1. InGaS3 [R3c]: PBE+D2 (remark: doubtful: it includes the strain energy of another functional's geometry) ΔE$_{mix}$ vs. R$\bar{3}$c In$_2$S$_3$ and R$\bar{3}$c Ga$_2$S$_3$ 13.63 meV per atom